DFT results

LiZn(SO4)F in Pnma
functional: DFT-r2SCAN
linear pressure coefficient of Eg: 70.5 meV/GPa
calculated band gap volume deformation potential: -5.71 eV
calculated direct-gap volume deformation potential aV: -7.04 eV
bulk modulus B: 81.0 GPa

PdAg7F12 in R-3
functional: DFT-r2SCAN
plasma energy: 0.92 eV
vF,rms: 1.48 ×10⁵ m/s
ρλ: 91.7 ×10⁻¹⁶ Ω m²
min. plasma freq.: 0.84 eV
ωp,max: 1.06 eV
electrical resistivity times electron mean free path (ρ·λ) for transport along the best axis: 69.5 ×10⁻¹⁶ Ω m²

ZnIr2Hf in Fm-3m
functional: DFT-r2SCAN
wavelength of the dip in reflectivity: 470 nm
dip reflectance: 34 %

SnMnBiO6 in Pc
functional: r²SCAN+U
magnitude of the Mn quadrupole coupling constant: 55.9 MHz
highest pure quadrupole resonance frequency of manganese: 15.9 MHz
Sn-site Vzz: 7.75 ×10²¹ V/m²
ηQ(Sn): 0.96

Al2Ir3Ti3 in R3m
functional: DFT-r2SCAN
net spin moment: 0.0 Bohr magnetons per atom

ZnAuSrBa in Amm2
functional: DFT-r2SCAN
unscreened intraband plasma energy: 3.32 eV
unscreened plasma energy (minimum over polarisation directions): 2.26 eV
energy of the lowest plasmon mode: 7.55 eV
−ε′/ε″ (633 nm): 0.88
αs (opaque sample): 37 %
visible transmittance T_vis at a film thickness of 10 nm: 49 %

Pt2Sc7Se2 in Imm2
functional: DFT-r2SCAN
density of electronic states at εF: 0.72 per eV per atom

LiMnAsO7C in P21
functional: r²SCAN+U
n(As 4p) per atom summed over filled states: 1.1
centroid of the occupied As 4p PDOS (E_VBM = 0): -4.77 eV
n(O 2p) per atom summed over filled states: 4.9
centroid of the occupied O 2p PDOS (E_VBM = 0): -2.60 eV

Cu2Pd4Nb in P1
functional: DFT-r2SCAN
V/N: 14 Å³/atom

Tl2Cs4O in R-3m
functional: DFT-r2SCAN
density of electronic states at εF: 0.36 per eV per atom

NbFr2Cl6 in Fm-3m
functional: r²SCAN+rVV10
Nv at 300 K: 1.2e+21 cm^-3
VB1–VB2 splitting in the spin channel of the VBM: 2.46 eV
separation of the valence-band edges of the two spin channels: 2.52 eV

Y3LaS4 in Cmmm
functional: DFT-r2SCAN
imaginary dielectric function ε2 (interband only) at 0.5 eV: 13
imaginary dielectric function ε2 (interband only) at 0.75 eV: 4.5
imaginary dielectric function ε2 (interband only) at 1 eV: 2.4
imaginary dielectric function ε2 (interband only) at 1.25 eV: 1.9
imaginary dielectric function ε2 (interband only) at 1.5 eV: 1.5
imaginary dielectric function ε2 (interband only) at 2 eV: 1.8

Ca2CoSn2 in C2/m
functional: DFT-r2SCAN
Co–Sn nearest-neighbor distance: 2.62 Å
Ca–Sn nearest-neighbor distance: 3.19 Å

Hg2GeTe4 in I-4
functional: r²SCAN+rVV10
electron effective mass in the ab plane: 0.074 mₑ
electron effective mass along the c axis: 0.096 mₑ

C10H26Cl2N6NiO8 in P-1
functional: r²SCAN+rVV10
H–Cl nearest-neighbor distance: 2.12 Å

NaC2O3N2H3 in P21/m
functional: DFT-r2SCAN
stiffness coefficient c46: 0.8 GPa

CaFeO3 in P21/c
functional: r²SCAN+U
stiffness coefficient c46: -0.5 GPa

LaInP2O8 in P-3
functional: r²SCAN shifted to the HSE06 gap
direct absorption onset at α = 1 μm⁻¹: 6.63 eV
calculated energy difference ΔE (absorption onset minus band gap): 0.35 eV
direct absorption onset at α = 10 μm⁻¹: 6.74 eV
linear absorption coefficient (direct transitions, 589 nm): 0.00 per μm
maximum theoretical PV efficiency for a 0.5-micrometer-thick absorber (direct absorption only): 0.0 %

Mn7P4 in P-6m2
functional: DFT-r2SCAN
calculated bandgap: 0.0 eV

Ga2Ag15Ba2 in R-3m
functional: DFT-r2SCAN
real part of the dielectric function at 633 nm: -14
imaginary part of the relative permittivity at 633 nm: 11

MnY2BaS5 in I4/mcm
functional: DFT-r2SCAN
average manganese spin moment with its induced spin polarisation included: 4.96 μ_B

IrSrSi in P213
functional: DFT-r2SCAN
stiffness coefficient c11: 108 GPa
stiffness coefficient c12: 83.6 GPa
stiffness coefficient c44: 23.5 GPa

AlPt5Mn2 in Pbam
functional: DFT-r2SCAN
magnitude of the Mn spin magnetic moment with spin-orbit coupling: 4.05 μ_B

Bi2Nb3Se6 in P63/mcm
functional: r²SCAN+rVV10
formation energy from the elements: -0.8 eV per atom